DFT results

Compound  Case  Method  Remark  Result
Si on Ga's site with added H near the interface of Si3N4 on the polar faces of GaN  3.3 Å into the GaN from interface 1, the Ga face, (0001), of GaN against Si3N4  r2SCAN meta-GGA  one site in one model; not checked against measurements  dissociation energy for release of a free H atom, defect charge q = 0 in both initial and final states 1.47 eV; H binding energy relative to the gas-phase atom (positive when bound, electron chemical potential at the GaN CBM) 1.07 eV
an Al vacancy with added H near the interface of amorphous Al2O3 on amorphous InGaZnO4  1.8 Å into the amorphous Al2O3 from interface 1  r2SCAN meta-GGA  one site in one model; includes a wider rearrangement of the stack; not checked against measurements  dissociation energy for release of a free H atom, defect charge q = -2 in both initial and final states 5.59 eV; E_bind of H (isolated-atom reference, positive = stable against loss of the atom), E_F at mid-gap of amorphous InGaZnO4 4.74 eV; hydrogen binding energy (positive when bound, relative to the free atom) for E_F at the bottom of the conduction band of amorphous InGaZnO4 3.98 eV
V_N–H complex near the Si3N4/polar Al0.25Ga0.75N interface  1.4 Å into the Al0.25Ga0.75N from interface 1, the metal face, (0001), of Al0.25Ga0.75N against Si3N4  HISS  one site in one model; the passivant doesn't stay bonded at the defect; its depth differs with its charge; not checked against measurements  dissociation energy for release of a free H atom, defect charge q = +3 in both initial and final states 3.55 eV; dissociation energy for release of a free H atom, defect charge q = +2 in both initial and final states 4.09 eV; dissociation energy for release of a free H atom, defect charge q = +1 in both initial and final states 1.79 eV; energy gain upon attaching an isolated hydrogen atom with the electron chemical potential at the VBM of Al0.25Ga0.75N 4.44 eV; E_b vs. free H atom (E_F = E_v + E_g/2 in Al0.25Ga0.75N, > 0 if bound) 2.78 eV